First-principles data

Crystal, Space group, Method, Remark, E_f [eV per atom]
ordered HfNiGe₀.₅Si₁.₅, "Pm, monoclinic", TPSS, doubtful: it includes the strain energy of another functional's geometry, -0.41
Al6 Co1 Ni1 Ru1, "Imm2, orthorhombic", GGA-PBEsol, -, -0.32
Ge1 Hf2 N4, "Pm, monoclinic", DFT-LDA, doubtful: it includes the strain energy of another functional's geometry, -1.19
Ba2ZrPbO6, P4/mmm, GGA-PBE, doubtful: it includes the strain energy of another functional's geometry, -2.49
Co10 Fe3 Pt1, "P3m1, trigonal", r2SCAN meta-GGA, doubtful: it includes the strain energy of another functional's geometry, 0.07
Ba2 O4 Sn1, "Pnma, orthorhombic", vdW-DF-cx, doubtful: it includes the strain energy of another functional's geometry, -2.53
ordered In₀.₅Al₀.₅Sb, "F4̄3m, cubic", MACE-MPA-0+D3(BJ) (machine-learned potential), -, -0.05
ordered Ga₀.₅Al₀.₅N, "P3m1, trigonal", SCAN, doubtful: it includes the strain energy of another functional's geometry, -1.16
ordered PbHf₀.₅Zr₀.₅O₃, "Fm3̄m, cubic", GGA-PBE, doubtful: it includes the strain energy of another functional's geometry, -2.51
VWSb2, P-3m1, GGA-PBE, -, 0.33
ordered Sr₀.₅Ca₀.₅TiO₃, "P4/mmm, tetragonal", SCAN, doubtful: it includes the strain energy of another functional's geometry, -3.51
InGaAlP3, Imm2, GGA-PBE, -, -0.44
La2ScAl3O9, Cmmm, GGA-PBE, -, -3.15
Co1 Ni3 W8, "Pm3̄m, cubic", SevenNet-l3i5 (machine-learned potential), -, 0.66
B1 In1 P2, "R3, rhombohedral", DFT-LDA, -, 0.25
La1 O6 Rb1 Sr1 Te1, "F4̄3m, cubic", GGA-PBE, -, -2.12